- orthorhombic CaNb2O6 (calcium metaniobate) (space group #60), (110) facet, terminated by O over O and Nb, from the bulk band edges: r²SCAN electron affinity 3.56 eV
- brannerite-type manganese metavanadate(010) slab, terminated by MnV2O6 over MnV2O6, from the bulk band edges: HSE06 electron affinity 4.36 eV
- monoclinic calcium tungsten oxide (Ca2W3O8) (space group #8), (22-3) facet, terminated by WO2 (out of Ca2W3O8) over Ca2W2O6 (out of Ca2W3O8) and Ca2W3O8, from the bulk band edges: r²SCAN+U electron affinity 2.73 eV
- monoclinic C10H8Br4CdN2(010) slab (space group #14), terminated by H over Br, C (out of CN), half a plane of C, H, half a plane of C, half a plane of C, H, half a plane of C, N (out of CN), H and Br, from the bulk band edges: HSE06 electron affinity 1.36 eV
- glaserite-type K3YV2O8(01-12) slab, terminated by O over KO, from the bulk band edges: HSE06 electron affinity 2.52 eV
- MnC2O4·2H2O (space group C2/c), (20-1) surface, ending in 2 H over O and MnC2O4, from the bulk band edges: r²SCAN+U+rVV10 electron affinity 2.04 eV
- K6Co2O7 (space group P21/c), (10-2) surface, ending in O over K, from the bulk band edges: r²SCAN+U electron affinity 1.91 eV
- thenardite (sodium sulfate), (001) facet, terminated by 2 O over Na2S, from the bulk band edges: r²SCAN electron affinity 1.46 eV
- monoclinic calcium zirconium oxide (Ca2Zr3O8) (space group #12), (31-1) facet, terminated by O over O and ZrO, from the bulk band edges: HSE06 electron affinity 2.11 eV
- rhombohedral La2TeF4(10-14) slab (space group #166), terminated by F over F and La, from the bulk band edges: r²SCAN electron affinity 2.54 eV
- monoclinic cesium lanthanum bromide (Cs3LaBr6) (space group #15), (100) facet, terminated by 1.5 Cs (out of 2 Cs) over 2 Br, from the bulk band edges: HSE06 electron affinity 0.56 eV
- orthorhombic sodium magnesium nickel hydride (Na2Mg2NiH6) (space group #62), (101) facet, terminated by Na over NaH2, from the bulk band edges: HSE06 electron affinity 0.75 eV
- Ca2CuF8 (space group C2/m), (110) surface, ending in F over F and Cu, from the bulk band edges: r²SCAN (remark: The electron affinity lies outside the usual range, so it may be wrong) electron affinity 9.11 eV
- orthorhombic strontium thulium oxide (SrTm2O4) (space group #62), (100) facet, terminated by half a plane of Sr over O, O, Tm2O, O, O, Tm2O, O, O, 2 Sr and O, from the bulk band edges: r²SCAN (remark: 4f levels left out) electron affinity -0.19 eV
- triclinic ZnIn3AsTe4(2-10) slab (space group #1), terminated by ZnIn3AsTe3 over Te, from the bulk band edges: r²SCAN+rVV10 electron affinity 4.27 eV
- wolframite indium niobate(11-1) slab, terminated by O over O and O, from the bulk band edges: HSE06 electron affinity 3.59 eV
- tetragonal Sr2ZnMoO6(112) slab, terminated by 2 O over O, from the bulk band edges: HSE06 electron affinity 3.66 eV
- trigonal Bi4GeS7(0001) slab (space group #164), terminated by S over Bi, S and Bi, from the bulk band edges: r²SCAN+rVV10 electron affinity 5.24 eV
- tetragonal SrBiSe2F(112) slab (space group #129), terminated by Se (out of SrSe) over Bi, half a plane of F, Se, Sr (out of SrSe) and SrSe, from the bulk band edges: r²SCAN+rVV10 electron affinity 4.39 eV
- monoclinic cesium gallium antimonide (Cs6GaSb3) (space group #11), (001) facet, terminated by Cs over Cs and Sb, from the bulk band edges: HSE06 electron affinity 0.78 eV
- trigonal Se (space group P3121), (11-20) surface, ending in 2 Se over Se, from the bulk band edges: HSE06 electron affinity 3.82 eV; vs experiment: Se (P3121): electron affinity 4.23 eV (298 K)
- rhombohedral lanthanum aluminum hydride (LaAlH6) (space group #166), (01-12) facet, terminated by H over 2 H, from the bulk band edges: HSE06 electron affinity 3.14 eV
- tetragonal silver cadmium aluminum selenide (AgCd2AlSe4) (space group #121), (101) facet, terminated by half a plane of Ag over Se, from the bulk band edges: HSE06 electron affinity 4.42 eV
- chalcopyrite silver aluminum sulfide(101) slab, terminated by S over Al, from the bulk band edges: r²SCAN electron affinity 3.94 eV